At the r²SCAN level, orthorhombic Ti₃MnB₄ (Pmmm, orthorhombic) shows a ΔEf of -0.87 eV per atom. At the r2SCAN+rVV10 level, monoclinic Tl₂ThI₄Br₂ (C2/m, monoclinic) shows a Br quadrupolar coupling constant CQ (absolute value) of 19.6 MHz and a max. NQR freq. (Br) of 9.99 MHz. According to r²SCAN, orthorhombic La₄Zn₅Ge₆ (Cmc2₁, orthorhombic) has a product of resistivity and electron mean free path along the least favourable axis of 232 ×10⁻¹⁶ Ω m². At the r2SCAN+rVV10 level, tetragonal LaYAu₂Bi₄ (P4mm, tetragonal) shows a Drude plasma energy ħΩ_p of 4.37 eV, a vF,rms of 7.69 ×10⁵ m/s, a resistivity–mean free path product (ρλ) of 22.7 ×10⁻¹⁶ Ω m², a lowest Drude plasma frequency of 2.99 eV, a largest principal plasma frequency of 4.92 eV and a resistivity × MFP along the best axis of 19.3 ×10⁻¹⁶ Ω m². At the HSE06 level, monoclinic CeBi₃S₆ (P2₁/m, monoclinic) shows a calculated direct band gap of 2.05 eV. At the r2SCAN+rVV10 level, Eu2GaI (P21/m) shows an electronic density of states at the Fermi level N(EF) of 0.48 per eV per atom. At the r²SCAN level, osarsite (OsAsS) (P2₁/c, monoclinic) shows a mean Bader atomic volume of osmium of 15.9 Å³, a mean Bader atomic volume of arsenic of 16.9 Å³ and a mean Bader atomic volume of sulfur of 16.4 Å³. According to r2SCAN+rVV10, CeGdH2Cl4 (P-6m2) has a volume of 21.0 Å³/atom. According to r²SCAN, cubic Ca₂Ni₂₁B₆ (Fm3̄m, cubic) has a total magnetic moment per atom of 0.00 μB/atom. According to r²SCAN, orthorhombic Y₂CoPt (Pmc2₁, orthorhombic) has a DOS(EF) (with SOC) of 0.56 per eV per atom and a cohesive energy with SOC of 5.14 eV per atom. At the r²SCAN level, tetragonal FePd₄ (I4/m, tetragonal) shows a C_abs/V of a small sphere in water (400–700 nm) of 14 μm²/μm³ and a C_abs/V of a small sphere in water (700–1350 nm) of 2.8 μm²/μm³. At the r²SCAN level, hexagonal Zr₂PdAl₃ (P6₃/mmc, hexagonal) shows a calculated bandgap energy of 0.00 eV.